Simulation summary

| Crystal | Symmetry | Case | Functional | Remark | Result |
|---|---|---|---|---|---|
| SrPtGa2Si | No. 107 | at p = 7.5 GPa | DFT-LDA | - | near-Fermi-level density of states (DOS, window half-width ≈ 0.2 eV) 0.379 states/eV per atom |
| Mo2Cr3C2 | No. 12 | - | AM05 | doubtful: the average over energy may be far from the value at the Fermi level itself, and can even change the other way | near-Fermi-level density of states (DOS, window half-width ≈ 0.2 eV) 0.708 states/eV per atom |
| HfZrGe2As2 | No. 99 | - | DFT-LDA | - | near-Fermi-level density of states (DOS, window half-width ≈ 0.2 eV) 0.356 states/eV per atom |
| FeRh2Al | P4/mmm | on the lattice of FeRh2In | WC | - | near-Fermi-level density of states (DOS, window half-width ≈ 0.2 eV) 0.807 states/eV per atom; average Fermi velocity 2.439 10⁵ m/s; spin polarisation in the vicinity of the Fermi level -73.13 %; highest spin moment of any atom 3.187 Bohr magnetons; MAE (positive for easy axis) -0.033 meV atom⁻¹; uniaxial magnetocrystalline anisotropy constant K_u (positive for easy axis) -0.362 MJ/m³ |
| LaCuSe | No. 129 | - | r2SCAN meta-GGA | - | near-Fermi-level density of states (DOS, window half-width ≈ 0.2 eV) 0.075 states/eV per atom |
| V2TiS4Se2 | No. 156 | fixed V2CrS4Se2 cell | DFT-LDA | - | near-Fermi-level density of states (DOS, window half-width ≈ 0.2 eV) 0.711 states/eV per atom; spin polarisation in the vicinity of the Fermi level -17.89 %; highest spin moment of any atom 0.606 Bohr magnetons |
| HfNbInC | No. 164 | - | AM05 | - | near-Fermi-level density of states (DOS, window half-width ≈ 0.2 eV) 0.290 states/eV per atom |
| Ir2NiCuAl6 | Amm2 | at 2.5 GPa | r2SCAN meta-GGA | - | near-Fermi-level density of states (DOS, window half-width ≈ 0.2 eV) 0.314 states/eV per atom |
| Fe4PtPd3 | No. 123 | - | MS1 | - | near-Fermi-level density of states (DOS, window half-width ≈ 0.2 eV) 0.620 states/eV per atom; spin polarisation in the vicinity of the Fermi level -53.94 %; highest spin moment of any atom 3.189 Bohr magnetons |
| YRuPO | No. 129 | +1% equibiaxial strain in (001) | MS-B86bl | - | near-Fermi-level density of states (DOS, window half-width ≈ 0.2 eV) 0.302 states/eV per atom |
| Ti5Te4 | No. 87 | at p = 1 GPa | r2SCAN meta-GGA | doubtful: the average over energy may be far from the value at the Fermi level itself, and can even change the other way | near-Fermi-level density of states (DOS, window half-width ≈ 0.2 eV) 0.710 states/eV per atom |
| Li2CdSi | Fm-3m | - | rVV10 | - | near-Fermi-level density of states (DOS, window half-width ≈ 0.2 eV) 0.352 states/eV per atom; average Fermi velocity 7.962 10⁵ m/s; G_Hill 16.05 GPa; VRH Young's modulus 42.61 GPa; C11 44.53 GPa; C12 39.43 GPa |
| TaCo5Al4 | P4/mmm | at 12 GPa | OFR2 | - | near-Fermi-level density of states (DOS, window half-width ≈ 0.2 eV) 0.345 states/eV per atom |
| CoPtGeSi | No. 26 | sheared by +1.8% between the [001] and [100] axes | HSE06 hybrid DFT | - | near-Fermi-level density of states (DOS, window half-width ≈ 0.2 eV) 0.114 states/eV per atom; strain energy E_s 1.604 meV atom⁻¹; shearing stress 2.069 GPa |
| La2NiAl4Ge2 | No. 139 | +2.4% equibiaxial strain in (100) | DFT (PBEsol) | - | near-Fermi-level density of states (DOS, window half-width ≈ 0.2 eV) 0.510 states/eV per atom; strain energy E_s 11.27 meV atom⁻¹; average in-plane normal stress (+ tensile, − compressive) 3.741 GPa |
| InGa3N3Sb | No. 8 | (001)-plane biaxial strain: +2.4%, cell clamped out of plane | r2SCAN meta-GGA | doubtful | near-Fermi-level density of states (DOS, window half-width ≈ 0.2 eV) 0.139 states/eV per atom; strain energy E_s 8.319 meV atom⁻¹ |